DFT results

PtBi2 (I4/mmm) was studied in PBE+D3(BJ), where its DOS near E_F (about ±0.2 eV) equals 0.437 states/eV per atom. Ge2In2STe4 (Cm) was studied in DFT (LDA), where its DOS near E_F (about ±0.2 eV) equals 0.348 states/eV per atom. Within revPBE, VTiGe2 (Cmmm, no. 65) (on the lattice of TiNbGe2) is found to have a DOS near E_F (about ±0.2 eV) of 0.749 states/eV per atom and an average Fermi velocity of 2.894 10⁵ m/s. Within DFT (LDA), ordered Cd0.5Hg0.5Te (P-6m2, no. 187) (at 0.5 GPa) (remark: doubtful) is found to have a DOS near E_F (about ±0.2 eV) of 0.273 states/eV per atom. MoBiCrSb3 (Pm, no. 6) was studied in PW91, where its DOS near E_F (about ±0.2 eV) equals 0.418 states/eV per atom, its spin polarisation in the vicinity of the Fermi level equals -31.03 % and its highest spin magnetic moment among all atomic sites equals 3.558 Bohr magnetons. ZrSi2 (Cmcm) (-0.5% biaxial strain in the (001) plane) was studied in DFT-PBEsol, where its DOS near E_F (about ±0.2 eV) equals 0.214 states/eV per atom, its energy difference ΔE with respect to the unstrained lattice equals 0.647 meV atom⁻¹ and its average of the two in-plane principal stresses (tension taken as positive) equals -1.305 GPa. Within RPBE, delta-TaN is found to have a DOS near E_F (about ±0.2 eV) of 0.431 states/eV per atom. CuHf (R-3m, no. 166) was studied in DFT-PBEsol, where its DOS near E_F (about ±0.2 eV) equals 1.118 states/eV per atom, its average Fermi velocity equals 3.339 10⁵ m/s and its relative energy E_rel (reference: Cm structure) equals 311.7 meV atom⁻¹. Within DFT (LDA), VGe3 (Pm-3n, no. 223) is found to have a DOS near E_F (about ±0.2 eV) of 0.560 states/eV per atom and a highest spin magnetic moment among all atomic sites of 1.704 Bohr magnetons. HfN (Fm-3m) (on the lattice of NbN) was studied in DFT-PBEsol, where its DOS near E_F (about ±0.2 eV) equals 0.271 states/eV per atom and its average Fermi velocity equals 11.93 10⁵ m/s. Within DFT (LDA), NiCoSi2 (P4/mmm, no. 123) (-3.6% biaxial strain in the (100) plane, other dimensions held) is found to have a DOS near E_F (about ±0.2 eV) of 0.442 states/eV per atom, an energy difference ΔE with respect to the unstrained lattice of 44.18 meV atom⁻¹ and an average of the two in-plane principal stresses (tension taken as positive) of -20.64 GPa. GaP (P6_3/mmc, no. 194) was studied in DFT-PBEsol, where its DOS near E_F (about ±0.2 eV) equals 0.362 states/eV per atom and its energy relative to zinc blende equals 386.1 meV atom⁻¹.